Within PBEsol, HfO2: polar orthorhombic HfO2 with 1 La, 1 O and 1 Ta added, and 2 Hf removed, in charge state −2, structure d9c811 is found to have an energy relative to the starting structure of 0.01 eV. Within r²SCAN, Si: the Si(001) surface with 1 C, 2 Ge and 1 H added, structure 880b75 is found to have an energy relative to the starting structure of -2.43 eV. SiO2: α-quartz with 3 Ge and 1 O added, and 3 Si removed, in charge state −2, structure 941749 was studied in PBEsol, where its energy relative to the starting structure equals -1.18 eV. SiC: 4H-SiC with 3 Cl and 1 Si added, in charge state +2, structure 9741c1 was studied in r²SCAN, where its energy relative to the starting structure equals -4.69 eV. TiN: the TiN(001) surface with 1 Al and 2 H added, structure b25918 was studied in PBEsol, where its energy relative to the starting structure equals -0.11 eV. Within PBEsol, InAs: the InAs(110) surface with 1 O and 1 Si added, structure 31df2a is found to have an energy relative to the starting structure of 0.58 eV.